* Co(CO)3(NO) adsorbate on the (101) surface of α-cristobalite SiO2 with a single silanol coverage of 4.9 per nm², associative (non-dissociative) adsorption at 0.61 nm⁻²: rev-vdW-DF2//r²SCAN+rVV10 (remark: the same calculation in r2SCAN+rVV10 missed its lab check) adsorption energy (negative if bound) -0.40 eV
* SiMe3(NMe2) adsorbed on Si(100)-(2×1), with one F on each dimer atom, associative (non-dissociative) adsorption at 0.85 nm⁻²: HSE06-D3//r²SCAN+rVV10 (remark: not checked against measurements) adsorption energy (negative if bound) -0.55 eV
* MoO2Cl2 adsorbed on hydroxylated monoclinic HfO2(001), with 7.6 bridging OH per nm², coverage 0.95 per nm², intact: RPA+rSE@PBEsol//r²SCAN+rVV10 (remark: not checked against measurements) adsorption energy (negative if bound) -2.24 eV
* MeNH2 adsorbed on amorphous Al2O3 with 7.2 OH per nm², associative (non-dissociative) adsorption at 0.90 nm⁻²: rev-vdW-DF2//r²SCAN+rVV10 (remark: not checked against measurements; one small patch, and a learned potential made the glass; the surface is metastable, as it has a lower form) adsorption energy (negative if bound) -1.33 eV